Simulation summary

Q: What does DFT (PBEsol) give for Cs2SrPbCl6 (Fm-3m) (remark: without LO-TO splitting)?
A: The maximum zone-center phonon frequency (no LO-TO splitting) is 268 cm⁻¹.